Simulation summary

the Ta(110)/Ca-ended orthorhombic perovskite-type CaTiO₃(010) interface was studied in r2SCAN+rVV10, where its film–substrate separation equals 2.22 Å.
the Tl(0001)/X1 oxyorthosilicate-type La₂SiO₅(1̄01) interface was studied in r2SCAN+rVV10, where its film–substrate separation equals 2.40 Å.